We ran r2SCAN+rVV10 on F2/a-SiO2 with 4.1 surface Si-CH3 groups per nm² (coverage 0.69 per nm², intact) (remark: one small patch, and a learned potential made the glass; at best metastable, as a reacted form is lower in r2SCAN+rVV10) and found that its E_def(surface) is 0.00 eV, its deformation energy of the adsorbate is 0.00 eV, its interaction energy of the deformed adsorbate and surface is -0.19 eV, its nonlocal dispersion contribution to the adsorption energy is -0.10 eV, its zero-point vibrational energy difference upon adsorption is 0.01 eV and its highest-frequency harmonic mode of the adsorbate is 1002 1/cm.